DFT results

* O3RuY (Pnma), +2.4% biaxial strain in the (010) plane, other dimensions held: MACE-MPA-0 (machine-learned potential) wavenumber of the lowest-lying optical phonon at the Brillouin zone centre (negative if imaginary) 50.75 cm^-1
* RbNaPdC2 (P3m1): GGA-PBEsol wavenumber of the lowest-lying optical phonon at the Brillouin zone centre (negative if imaginary) 46.06 cm^-1
* Ag4PdSr (P-6m2), -3% biaxial strain in the (10-10) plane, other dimensions held: PET-OMAD-S (machine-learned potential) wavenumber of the lowest-lying optical phonon at the Brillouin zone centre (negative if imaginary) 40.86 cm^-1
* AgCoSn4 (P4/mmm): r²SCAN wavenumber of the lowest-lying optical phonon at the Brillouin zone centre (negative if imaginary) 55.22 cm^-1